Simulation summary

Calculations on a free-standing (111) film of 2 cation layers cut from monoclinic (P21/c) ZrO2 (bare) with r2SCAN+rVV10 (remark: not checked against measurements; the k-mesh can miss a band edge) yield an electron affinity (EA) based on the bulk conduction band edge, averaged over the top and bottom surfaces of 3.05 eV.